SnMo3Se3Te5 [P3m1] by HSEsol -> theoretical bandgap 0.00 eV
Co2Ir [I4/mcm] by DFT-HSE06 -> theoretical bandgap 0.00 eV
C8H4N2Se2 [P21/c], at p = 1 GPa by MN12-SX -> theoretical bandgap 3.62 eV
Y3PdZn2 [P4/mmm], [001] axis strained uniaxially by +2.4% by DFT-HSE06 -> theoretical bandgap 0.00 eV
Al2P2SnO8 [P-3] by HSEsol -> theoretical bandgap 0.00 eV
GaBiSe2Te [P3m1] by rev-vdW-DF2 -> theoretical bandgap 0.00 eV
Mg2Cd2S3Se [Cmm2] by B1WC -> theoretical bandgap 2.83 eV
Mg2Cd3S4Te [R3m] by DFT-r2SCAN -> theoretical bandgap 0.82 eV
NbSn2Se6 [C2/m], at 2 GPa by r2SCAN+D3(BJ) -> theoretical bandgap 0.00 eV
CaWS4 [I41/a] by DFT-HSE06 -> theoretical bandgap 1.67 eV
Ca4AgTiN2 [Amm2] by DFT-PBEsol -> theoretical bandgap 0.00 eV
Ga2Se2Te [R3m] by DFT-HSE06 -> theoretical bandgap 0.00 eV